At the RPBE//r²SCAN+rVV10 level, the reaction H* + H* → H2(g) (recombinative desorption) at the two atoms of one dimer (Ge-H and Ge-H) on H-covered Si(001)-2×1, with its top three layers of Ge (periodic surface cell, 2.36 nm²) (remark: r2SCAN+rVV10 missed its lab check on barriers; a higher saddle may lie on the way; other bonds change too; the surface rearranged as it relaxed) shows an activation barrier of 2.01 eV and an Ea,rev (from adsorbed products) of 1.17 eV.
At the harmonic transition-state theory on RPBE//rev-vdW-DF2 level, CCCC* dissociation into CCC* and C* on the Al/Sc-terminated Al3Sc(111) surface (remark: an adsorbed atom has sunk below the surface) shows a lg(k_rev/s⁻¹) at 300 °C, site-normalised, unit coverages of -3.1.